Calculated properties

compound	functional	equivalent oxide thickness (EOT) [nm]
HfO2:Zr (4 nm, uncomplexed Zr) on SiO2 (1.4 nm)	DFT-PBEsol	2.30